- Y substituting for Co at the CoSi2(001)/Si(001) interface with a half monolayer of Co, 2D concentration of 1.69×10¹⁴ atoms per cm²: HSE (remark: another sort of site lies lower; a lone dopant may differ; an idealized interface; the same calculation in r2SCAN failed its lab check) electron Schottky barrier height 0.17 eV, p-type Schottky barrier height 0.99 eV
- ScB12 on AlGaN2(0001): r²SCAN with HSE06 band edges (remark: this method failed its lab check) Schottky barrier Φn 0.92 eV, Schottky barrier Φp 3.26 eV
- a-La0.6Hf0.4O1.7/4H-SiC interface: r²SCAN with hybrid band edges (remark: a learned potential made the glass; this method failed a lab check: barrier for electrons) ΔEc (La0.6Hf0.4O1.7 relative to 4H-SiC) 0.46 eV
- Mg2Y/4H-SiC (000-1) Schottky contact: r²SCAN with HSE06 band edges (remark: this method failed its lab check) Schottky barrier Φn 1.57 eV, Schottky barrier Φp 1.57 eV
- Mo2GaC (0001) (P6_3/mmc) contact to Zn2SnO4 (101) (Imma) [spinel (111)]: r²SCAN+rVV10 with HSE06 band edges (remark: this method failed a lab check: a barrier's change between two metals on one substrate) Schottky barrier Φn -0.42 eV, Schottky barrier Φp 3.23 eV
- NbB on 6H-SiC(0001): r²SCAN with HSE06 band edges (remark: this method failed its lab check) Schottky barrier Φn 1.15 eV, Schottky barrier Φp 1.76 eV
- Pt2Ge3 (100) (Pnma) contact to HfO2 (101) (P4_2/nmc): r²SCAN+rVV10 with HSE06 band edges (remark: this method failed a lab check: a barrier's change between two metals on one substrate) Schottky barrier Φn 2.71 eV, Schottky barrier Φp 3.60 eV
- Er/AlN (0001) Schottky contact: r²SCAN with HSE06 band edges (remark: this method failed its lab check; 4f levels left out) Schottky barrier Φn 1.50 eV, Schottky barrier Φp 4.11 eV